wurtzite AlN (P6_3mc), Hf–Hf defect pair (Hf_Al–Hf_Al), in its lowest form at each charge by HSE (remark: the spin is unsure; it may have changed its form; not checked against measurements) → ΔE_form (-2% biaxial strain, (001) plane, q = 0) 902 meV
wurtzite GaN, Ir-on-Ga substitution (Ir_Ga), in its lowest form at each charge by HSE (remark: it may have changed its form; not checked against measurements) → ΔE_form (-2% biaxial strain, (001) plane, q = 0) 201 meV